| Formula | Case | Method | Remark | Result |
|---|---|---|---|---|
| one fluorine atom introduced into the amorphous Ti42Si8N50 structure | single cell, lowest-energy site, Ti neighbors at 2.10, 2.17, 2.17 and 2.46 Å, no ZPE | PBEsol on rescaled r2SCAN geometries | not checked against measurements; a most stable site has a host atom moved to another place, and a lower one may have been missed; a learned potential made the glass | solution energy at the most stable site (per atom, from F2 gas) -4.03 eV |
| one carbon atom introduced into the amorphous W2N structure | in one cell, at the most stable site, with nearby atoms W 2.04, W 2.10, W 2.21, W 2.30, W 2.30, W 2.37 Å away, without zero-point energy | RPBE on rescaled r2SCAN geometries | not checked against measurements; the glass itself settled at a site, which makes this unsure; a learned potential made the glass | solution energy at the most stable site (per atom, from diamond) -0.61 eV |
| one carbon atom introduced into the amorphous WSi2 structure | in one cell, at the most stable site, with nearby atoms Si 1.89, Si 1.91, Si 1.91, W 2.14, W 2.15 Å away, without zero-point energy | DFT (r2SCAN) | not checked against measurements; a cell of the glass isn't fully settled; a learned potential made the glass | solution energy at the most stable site (per atom, from diamond) 0.02 eV |
| an extra F atom in amorphous Mo2C | in one cell, at the most stable site, with nearby atoms Mo 2.22, Mo 2.23, Mo 2.23, Mo 2.26 Å away, without zero-point energy | DFT (r2SCAN) | not checked against measurements; a most stable site has a host atom moved to another place, and a lower one may have been missed; a learned potential made the glass | solution energy at the most stable site (per atom, from F2 gas) -1.42 eV |
| one oxygen atom introduced into the amorphous Ta50Si20N30 structure | single cell, lowest-energy site, Ta neighbors at 2.04, 2.13, 2.22 and 2.43 Å, no ZPE | DFT (r2SCAN) | not checked against measurements; the glass itself settled at a site, which makes this unsure; a learned potential made the glass | solution energy at the most stable site (per atom, from triplet O2 gas) -3.26 eV |
| one chlorine atom introduced into the amorphous Ti42Si8N50 structure | in one cell, at the most stable site, with nearby atoms Si 2.16, Ti 2.55, Ti 3.09 Å away, without zero-point energy | PBEsol on rescaled r2SCAN geometries | not checked against measurements; the glass itself settled at a site, which makes this unsure; a site's energy may be too low, if the glass itself settled; a most stable site has a host atom moved to another place, and a lower one may have been missed; a learned potential made the glass | solution energy at the most stable site (per atom, from Cl2 gas) -2.15 eV |
| an extra N atom in amorphous Ru50Ta50 | in one cell, at the most stable site, with nearby atoms Ta 2.04, Ta 2.06, Ru 2.09, Ta 2.09, Ta 2.17 Å away, without zero-point energy | DFT (r2SCAN) | not checked against measurements; a learned potential made the glass | solution energy at the most stable site (per atom, from N2 gas) -2.03 eV |
| one fluorine atom introduced into the amorphous Ti37Al27C36 structure | single cell, lowest-energy site, Ti neighbors at 2.06, 2.16, 2.22 and 2.31 Å, no ZPE | PBEsol on rescaled r2SCAN geometries | not checked against measurements; the glass itself settled at a site, which makes this unsure; a site's energy may be too low, if the glass itself settled; a most stable site has a host atom moved to another place, and a lower one may have been missed; a learned potential made the glass | solution energy at the most stable site (per atom, from F2 gas) -3.14 eV |
| one hydrogen atom introduced into the amorphous TiSi structure | single cell, lowest-energy site, Ti neighbors at 1.84, 1.90, 1.94 and 1.96 Å, no ZPE | DFT (r2SCAN) | not checked against measurements; a learned potential made the glass | solution energy at the most stable site (per atom, from H2 gas) -0.53 eV |
| an extra B atom in amorphous MoN | in one cell, at the most stable site, with nearby atoms N 1.45, N 1.46, N 1.47, Mo 2.47, Mo 2.47, Mo 2.48 Å away, without zero-point energy | RPBE on rescaled r2SCAN geometries | not checked against measurements; a learned potential made the glass | solution energy at the most stable site (per atom, from α-rhombohedral B) 0.07 eV |
| one hydrogen atom introduced into the amorphous Mo2C structure | in one cell, at the most stable site, with nearby atoms Mo 1.97, Mo 2.01, Mo 2.07, Mo 2.07, Mo 2.08, Mo 2.14 Å away, without zero-point energy | PBEsol on rescaled r2SCAN geometries | not checked against measurements; a learned potential made the glass | solution energy at the most stable site (per atom, from H2 gas) -0.39 eV |
| an extra H atom in amorphous Pd80Si20 | in one cell, at the most stable site, with nearby atoms Pd 1.76, Pd 1.94, Pd 1.96, Pd 2.05, Pd 2.15 Å away, without zero-point energy | RPBE on rescaled r2SCAN geometries | the same calculation in r2SCAN missed its lab check on diffusion barriers; a learned potential made the glass | solution energy at the most stable site (per atom, from H2 gas) -0.01 eV |